{"formula": "KNiGaF6", "sg": "P312", "case": "spins parallel", "xc": "DFT-HSE06", "largest spin moment on one atom [μB]": 1.788}
{"formula": "Sc3RhGaAl2SnGe", "sg": "Ima2, No. 46", "xc": "DFT-PBEsol", "energy of formation [eV per atom]": -0.8}
{"formula": "Sc3MoN4", "sg": "P2/c, No. 13", "xc": "DFT (LDA)", "remark": "doubtful: it includes the strain energy of another functional's geometry", "energy of formation [eV per atom]": -2.2}
{"formula": "HfZr2NiSi4", "sg": "Pm", "xc": "LAK", "density of states within about 0.2 eV of the Fermi level [states/eV per atom]": 0.499}